Calculated properties

zinc-blende CdTe in F-43m, Na on Cd's site next to interstitial H, charge 0, atom: Cd with 4 Te at 2.79 to 2.91 Å and 1 Na at 3.28 Å, 3.3 Å from the defect
functional: r2SCAN
Bader charge of Cd (ground state): 0.56 e
change in the Bader charge of Cd (from the perfect crystal): -0.05 e